DFT results

[rev-vdW-DF2] C2H5 on I/Rh(111) at an I precoverage of 5.0 atoms/nm², surface cell area 1.01 nm²: q_Bader(ads) = -0.15 e, adsorption-induced work function shift Δφ = -0.04 eV, highest harmonic vibrational frequency of the adsorbate = 3029 cm⁻¹
[rev-vdW-DF2] RuCp2 adsorbed on Ru(10-15) precovered with 1.8 (Cp) per nm², 1.69 nm² cell (remark: an adsorbate's ring lies on the surface, and has nearly left its metal): q_Bader(ads) = -0.71 e, adsorption-induced work function shift Δφ = -0.26 eV
[rev-vdW-DF2] CH3CNC(CH)CH2 adsorbed on Al/Cu-terminated θ-CuAl2(101): q_Bader(ads) = -2.34 e, ΔWF on adsorption, 1.41 nm² per adsorbate = -0.43 eV, highest harmonic vibrational frequency of the adsorbate = 3034 cm⁻¹
[rev-vdW-DF2] (CH3)2NNH2 on N(CH3)2-precovered Mo(110) (4.5 N(CH3)2/nm²), surface cell area 1.12 nm² (remark: the layer rearranges into a higher form than its reference, and a lower one may exist): q_Bader(ads) = -0.01 e, adsorption-induced work function shift Δφ = -0.38 eV, highest harmonic vibrational frequency of the adsorbate = 3298 cm⁻¹
[rev-vdW-DF2] CN/Ir(100): q_Bader(ads) = -0.70 e, ΔWF on adsorption, 1.19 nm² per adsorbate = 0.07 eV, highest harmonic vibrational frequency of the adsorbate = 1286 cm⁻¹
[rev-vdW-DF2] SiH3Cl on tetragonal MoSi2(112), Si-terminated, precovered with C6H6 (1.8 nm⁻²), surface cell area 1.65 nm²: q_Bader(ads) = -0.03 e, adsorption-induced work function shift Δφ = -0.04 eV, highest harmonic vibrational frequency of the adsorbate = 2186 cm⁻¹
[rev-vdW-DF2] SiH3SiH2 adsorbed on Si-terminated IrSi(011) (axes b < a < c) precovered with 4.4 PF3 per nm², 1.57 nm² cell (remark: the surface itself rearranges; a bond is so stretched that an adsorbate may be little more than its pieces): q_Bader(ads) = 0.88 e, adsorption-induced work function shift Δφ = -0.23 eV, highest harmonic vibrational frequency of the adsorbate = 2309 cm⁻¹
[rev-vdW-DF2] CH2C(C)O adsorbed on Al/Ru-terminated RuAl(110): q_Bader(ads) = -1.52 e, ΔWF on adsorption, 1.01 nm² per adsorbate = 0.02 eV, highest harmonic vibrational frequency of the adsorbate = 3138 cm⁻¹
[r2SCAN+rVV10] W(CO)6 on the aminated (001) surface of monoclinic HfO2, carrying 3.8 bridging NH2 and 3.8 bridging OH groups per nm², undissociated, 0.95 molecules/nm² (remark: the surface is metastable, as it has a lower form; at best metastable, as a reacted form is lower in r2SCAN+rVV10): total Bader charge summed over the adsorbate atoms, net of nuclear charge = -0.03 e, adsorption-induced change in vacuum level, ΔE_vac = -0.12 eV
[rev-vdW-DF2] H adsorbed on the Al/Sc-terminated Al3Sc(111) surface with 10.3 preadsorbed Sc atoms per nm², surface cell area 1.16 nm² (remark: the program warned about an electronic state): q_Bader(ads) = -0.79 e, adsorption-induced work function shift Δφ = -0.02 eV, highest harmonic vibrational frequency of the adsorbate = 979 cm⁻¹
[rev-vdW-DF2] CH3CH2CCHCHCHCH adsorbed on Co/Si-terminated CoSi2(110): q_Bader(ads) = -2.19 e, ΔWF on adsorption, 1.21 nm² per adsorbate = -0.58 eV, highest harmonic vibrational frequency of the adsorbate = 3021 cm⁻¹
[rev-vdW-DF2] cyclo[C(CCH2)CHCHCHCH] adsorbed on Ni-terminated δ-Ni2Si(100) (axes b < a < c) precovered with 15.3 Si per nm², 1.05 nm² cell (remark: the surface itself rearranges): q_Bader(ads) = -2.45 e, adsorption-induced work function shift Δφ = -0.53 eV, highest harmonic vibrational frequency of the adsorbate = 3127 cm⁻¹
[rev-vdW-DF2] Co(iPr-dad)2 adsorbed on Co/Si-terminated CoSi(100) precovered with 1.9 N(CH3)2 per nm², 1.56 nm² cell, iPr-dad: 1,4-diisopropyl-1,4-diazabutadiene: q_Bader(ads) = -0.38 e, adsorption-induced work function shift Δφ = -0.65 eV, highest harmonic vibrational frequency of the adsorbate = 3105 cm⁻¹
[rev-vdW-DF2] Si3H8 adsorbed on Ni/Si-terminated NiSi(111) precovered with 1.9 (EtCp) per nm², 1.54 nm² cell: q_Bader(ads) = -0.18 e, adsorption-induced work function shift Δφ = 0.00 eV, highest harmonic vibrational frequency of the adsorbate = 2175 cm⁻¹